First-principles data

Formula  System  Method  Remark  min(a_pc, b_pc, c_pc) [angstrom]  Second-longest pseudocubic lattice parameter [angstrom]  Longest pseudocubic lattice constant [angstrom]
antipolar o-Hf0.5Zr0.5O2 (Pbca) with 12.5% of cation sites occupied by Gd and 12.5% by Ta  zero external stress, random alloy modelled by one Hf12Zr12Gd4Ta4O64 SQS  r2SCAN+rVV10  not checked against measurements  5.041  5.097  5.256
polar Pca2₁ Hf0.5Zr0.5O2 containing La on 6.25% of cation sites together with compensating O-site vacancies on 1.56% of O sites  ε_xx = ε_yy = 0% referred to the polar phase's (111) plane, this phase's own lowest-energy orientation, one SQS realization, Hf15Zr15La2O63  r2SCAN+rVV10  not checked against measurements  5.068  5.114  5.277
monoclinic (P21/c) HfO2 with Al on 12.5% of the cation sites and compensating vacancies on 3.12% of the O sites, with the dopants filling adjacent cation planes in turn, normal to the polar phase's a axis  stress-free, Hf28Al4O62 cell  HSE06  not checked against measurements  5.113  5.116  5.257
antipolar orthorhombic (Pbca) Hf0.5Zr0.5O2 with Ce on 12.5% of the cation sites  stress-free, one quasi-random Hf14Zr14Ce4O64 cell  r2SCAN  -  5.086  5.135  5.286
non-polar orthorhombic (Pbcn) HfO2 with Lu on 12.5% of the cation sites and Ta on 12.5% of the cation sites  stress-free, one quasi-random Hf24Lu4Ta4O64 cell  r2SCAN  not checked against measurements  4.910  5.232  5.752
P21/c monoclinic phase of ZrO2 with Si dopants occupying 6.25% of cation sites  ε_xx = ε_yy = -3% referred to the polar phase's (001) plane, this phase's own lowest-energy orientation, one SQS realization, Zr30Si2O64  r2SCAN+rVV10  not checked against measurements  4.897  5.147  5.429
antipolar Pbca-Hf0.5Zr0.5O2 with 6.25% of the host cations replaced by cerium  ε_xx = ε_yy = +2% referred to the polar phase's (111) plane, this phase's own lowest-energy orientation, one SQS realization, Hf15Zr15Ce2O64  PBEsol  not checked against measurements  5.092  5.118  5.291
ZrO2:Y,F (antipolar Pbca, Y = 12.5% of cations, F = 6.25% of anions)  zero external stress, random alloy modelled by one Zr28Y4O60F4 SQS  r2SCAN+rVV10  not checked against measurements  5.083  5.137  5.284
Al:Hf0.5Zr0.5O2, tetragonal P42/nmc, 6.25% cation-site substitution with 1.56% compensating and 3.12% additional uncompensated O-site vacancies  zero external stress, random alloy modelled by one Hf15Zr15Al2O61 SQS  PBEsol  not checked against measurements  5.032  5.037  5.150
polar Pca2₁ ZrO2 containing Mg on 3.12% of cation sites together with compensating O-site vacancies on 1.56% of O sites  ε_xx = ε_yy = -3% referred to the polar phase's (111) plane, this phase's own lowest-energy orientation, one SQS realization, Zr31MgO63  LDA  not checked against measurements  4.982  4.989  5.139
antipolar o-ZrO2 (Pbca) with 12.5% of cation sites occupied by La and 12.5% by Nb  zero external stress, random alloy modelled by one Zr24La4Nb4O64 SQS  PBEsol  not checked against measurements  5.085  5.133  5.282
vacancy-compensated Y-doped HfO2 (monoclinic, P21/c) with 12.5% Y on cation sites and 3.12% vacancies on O sites  ε_xx = ε_yy = 0% referred to the polar phase's (001) plane, this phase's own lowest-energy orientation, one SQS realization, Hf28Y4O62  r2SCAN  not checked against measurements  5.069  5.261  5.317
monoclinic (P21/c) ZrO2 with Fe on 6.25% of the cation sites and compensating vacancies on 1.56% of the O sites  stress-free, one quasi-random Zr30Fe2O63 cell  LDA  not checked against measurements  5.086  5.153  5.244
polar Pca2₁ HfO2 containing Ba on 3.12% of cation sites together with compensating O-site vacancies on 1.56% of O sites  ε_xx = ε_yy = -1% referred to the polar phase's (111) plane, this phase's own lowest-energy orientation, one SQS realization, Hf31BaO63  PBEsol  not checked against measurements  5.002  5.048  5.226
Hf0.5Zr0.5O2 in the tetragonal P42/nmc phase  ε_xx = ε_yy = -1% referred to the polar phase's (101) plane, this phase's own lowest-energy orientation, one SQS realization, Hf16Zr16O64  r2SCAN  not checked against measurements  5.000  5.092  5.224
antipolar Pbca phase of ZrO2 with Ba substituted on 3.12% of the cation sites and 1.56% of the O sites vacant for charge compensation  ε_xx = ε_yy = -3% referred to the polar phase's (001) plane, this phase's own lowest-energy orientation, one SQS realization, Zr31BaO63  r2SCAN+rVV10  not checked against measurements  4.910  5.133  5.328